{"formula": "AuCuRb₂Te₂", "sg": "No. 12", "xc": "r2SCAN", "theoretical minimum direct energy gap [eV]": 1.703}
{"formula": "Cl₂IK₃", "sg": "No. 164", "case": "(11-20) facet, 6.9 Å thin film", "xc": "HSE06", "theoretical minimum direct energy gap [eV]": 4.374}
{"formula": "AsGaIn₂P₂", "sg": "No. 8", "case": "(010) facet, 8.2 Å thin film", "xc": "HSE06", "theoretical minimum direct energy gap [eV]": 1.957}
{"formula": "CSi₈Sn", "sg": "No. 160", "case": "(11-20) facet, 3.8 Å thin film", "xc": "HISS", "theoretical minimum direct energy gap [eV]": 1.329}
{"formula": "Ca2SiO4", "sg": "C2/c", "case": "(001) surface, 5.9 Å film", "xc": "HSE06", "theoretical minimum direct energy gap [eV]": 5.342}
{"formula": "GeHgTe₄Tl₂", "sg": "No. 121", "case": "(100) facet, 4.2 Å thin film", "xc": "HSE06", "theoretical minimum direct energy gap [eV]": 1.338}
{"formula": "MgPbSSe", "sg": "No. 187", "case": "(11-20) facet, 7.9 Å thin film", "xc": "HSE06@PBE", "theoretical minimum direct energy gap [eV]": 2.290}
{"formula": "Ba₂F₆Mg", "case": "(100)-oriented slab, ca. 8 Å thick, in the ordered crystal's own setting, outermost F sites occupied by Br", "xc": "r2SCAN", "theoretical minimum direct energy gap [eV]": 5.084}
{"formula": "Cd₂CuInS₄", "sg": "No. 121", "case": "(100) facet, 5.6 Å thin film", "xc": "HSE06", "theoretical minimum direct energy gap [eV]": 2.473}
{"formula": "YHfCoAs2", "sg": "P63mc", "case": "(11-20) surface, 8.0 Å film", "xc": "HSE06", "theoretical minimum direct energy gap [eV]": 0.550}
{"formula": "CuC2NH2Br", "sg": "P-1", "case": "sheet, 1 layer", "xc": "HISS", "theoretical minimum direct energy gap [eV]": 2.565}
{"formula": "GaMgNO", "sg": "No. 29", "case": "(100) facet, 11.2 Å thin film", "xc": "HISS", "theoretical minimum direct energy gap [eV]": 3.652}